Computed values

## 3-atom Au cluster supported on α-cristobalite SiO2(101) with a single-silanol density of 4.9 nm⁻², lowest-energy geometry found, no chemical reaction with the support
GGA-PBEsol results
remark: the same calculation in r2SCAN+rVV10 missed its lab check
energy gain per atom on clustering of isolated adatoms (positive if clustering is favorable): 1.34 eV
E/atom above the bulk metal: 1.94 eV
Eb/n relative to isolated gas-phase atoms (positive = bound): 1.79 eV

## rhodium cluster (n = 6) on a bare TiN(111) substrate with an titanium-terminated surface, lowest-energy geometry found, no chemical reaction with the support
r²SCAN+rVV10 results
remark: this method missed its lab check; a larger cell may hold a lower, longer shape; the program warned about an electronic state; the slab's magnetism may be an artefact
energy gain per atom on clustering of isolated adatoms (positive if clustering is favorable): 0.25 eV
single-atom removal energy, referenced to an isolated adatom on the surface: 0.31 eV

## 3-atom Cu cluster on Si(100)-(2×1):Cl with one Cl on each dimer atom, lowest-energy geometry found, no chemical reaction with the support
rev-vdW-DF2 results
remark: the same calculation in r2SCAN+rVV10 missed its lab check; an atom lies within the surface; rests on an intact structure that is metastable against reacting with the surface; the flat form isn't level
energy gain per atom on clustering of isolated adatoms (positive if clustering is favorable): 0.55 eV
single-atom removal energy, referenced to an isolated adatom on the surface: 0.85 eV
E/atom above the bulk metal: 1.29 eV
Eb/n relative to isolated gas-phase atoms (positive = bound): 2.30 eV

## Pt2 cluster on defective freestanding 1L-MoS2, with 1 of every 16 top-face S atoms missing, lowest-energy geometry found, no chemical reaction with the support
r²SCAN+rVV10 results
remark: this method missed its lab check; each separated part has a vacancy of its own; a much lower form may have been missed; the flat form isn't level
energy gain per atom on clustering of isolated adatoms (positive if clustering is favorable): -1.19 eV
single-atom removal energy, referenced to an isolated adatom on the surface: -2.37 eV

## cluster of 3 Ni atoms on the bare (0001) surface of α-Al2O3, lowest-energy geometry found, no chemical reaction with the support
r²SCAN+rVV10 results
remark: this method missed its lab check; the flat form isn't level
energy gain per atom on clustering of isolated adatoms (positive if clustering is favorable): 0.86 eV
single-atom removal energy, referenced to an isolated adatom on the surface: 1.24 eV
E/atom above the bulk metal: 1.95 eV
Eb/n relative to isolated gas-phase atoms (positive = bound): 2.90 eV

## Pt_2 on clean distorted-cubic TaN(100), lowest-energy geometry found, no chemical reaction with the support
RPBE results
remark: the same calculation in r2SCAN+rVV10 missed its lab check; rests on an intact structure that is metastable against reacting with the surface; a soft, vacancy-free slab, unlike the real crystal
energy gain per atom on clustering of isolated adatoms (positive if clustering is favorable): 0.15 eV
single-atom removal energy, referenced to an isolated adatom on the surface: 0.31 eV
E/atom above the bulk metal: 0.47 eV
Eb/n relative to isolated gas-phase atoms (positive = bound): 4.36 eV